DFT results

We ran PBEsol on thallium metaphosphate (TlPO3) (P-42_1c) (uniaxial strain ε = +1% along [001]) and found that its lattice parameter a is 7.556 Å, its lattice parameter c is 11.18 Å, its ρ is 5.895 g/cm3, its average nearest-neighbor distance is 1.773 Å, its minimum first-shell distance around P is 1.498 Å and its longest P bond length in the first coordination shell is 1.625 Å. In experiments on unstrained TlPO3 (P-421c), a = 7.635, c = 11.087 Å.
We ran PBEsol on CoNiSi4 (P4/mmm) (biaxially strained by -4.5% in the (001) plane) and found that its lattice parameter a is 3.604 Å, its lattice parameter c is 5.646 Å, its ρ is 5.206 g/cm3, its average nearest-neighbor distance is 2.277 Å, its minimum first-shell distance around Co is 2.271 Å and its longest Co bond length in the first coordination shell is 2.271 Å.
When Al3AsSb2 (P3m1) (uniaxial strain ε = -3% along [11-20]) is calculated with PBE, the lattice parameter a is 4.277 Å, the lattice parameter c is 21.25 Å, the ρ is 4.022 g/cm3, the average nearest-neighbor distance is 2.574 Å, the minimum first-shell distance around As is 2.497 Å and the longest As bond length in the first coordination shell is 2.582 Å.
When MgV2O4 (I41/amd) is calculated with PBEsol, the lattice parameter a is 5.847 Å, the lattice parameter c is 8.434 Å, the ρ is 4.380 g/cm3, the average nearest-neighbor distance is 1.956 Å, the minimum first-shell distance around V is 1.996 Å and the longest V bond length in the first coordination shell is 2.023 Å. Experiment gives MgV2O4 (magnesiocoulsonite, spinel, Fd-3m) a density of 4.31 g/cm³ (natural mineral).
When Au2CuSn (P-6m2) is calculated with r2SCAN, the lattice parameter a is 3.822 Å, the lattice parameter c is 6.274 Å, the ρ is 12.05 g/cm3 and the average nearest-neighbor distance is 2.663 Å.
We ran PBE+D3(BJ) on CuGaBr4 (C2/m) (uniaxial strain ε = +0.5% along [010]) (remark: doubtful) and found that its lattice parameter a is 12.40 Å and its mean lateral strain ε_lat is -0.480 %.
When SrCaPBr (P4/mmm) is calculated with PBEsol, the lattice parameter a is 4.336 Å, the lattice parameter c is 5.854 Å, the ρ is 3.600 g/cm3 and the average nearest-neighbor distance is 2.927 Å.
When FeCo2Ga (Cmmm) (biaxially strained by +2% in the (001) plane) is calculated with PBEsol, the lattice parameter a is 5.728 Å, the lattice constant b is 11.54 Å, the lattice parameter c is 2.800 Å, the ρ is 8.735 g/cm3, the average nearest-neighbor distance is 2.446 Å and the minimum first-shell distance around Fe is 2.432 Å.
We ran PBEsol on ordered Si0.5Ge0.5 (Pmma) and found that its lattice parameter a is 3.927 Å, its lattice constant b is 3.936 Å, its lattice parameter c is 5.548 Å, its ρ is 3.900 g/cm3, its average nearest-neighbor distance is 2.388 Å and its minimum first-shell distance around Ge is 2.407 Å.
We ran PBEsol on titanium monosilicide (TiSi) (Cmmm) and found that its lattice parameter a is 3.608 Å, its lattice constant b is 4.132 Å, its lattice parameter c is 3.789 Å, its ρ is 4.466 g/cm3 and its average nearest-neighbor distance is 2.616 Å. Experimentally, TiSi (orthorhombic, Pnma) has a density of 4.34 g/cm³ (printed as specific gravity).
We ran PBEsol on barium hydride fluoride (BaHF) (F-43m) and found that its lattice parameter a is 6.189 Å, its ρ is 4.408 g/cm3 and its average nearest-neighbor distance is 2.680 Å.
When chalcopyrite CuInSe2 (I-42d) is calculated with PBE, the lattice parameter a is 5.872 Å, the lattice parameter c is 11.82 Å, the ρ is 5.481 g/cm3, the average nearest-neighbor distance is 2.500 Å, the minimum first-shell distance around Se is 2.447 Å and the longest Se bond length in the first coordination shell is 2.658 Å. As measured, it has a = 5.782, c = 11.62 Å (tetragonal) and a density of 5.75 g/cm³.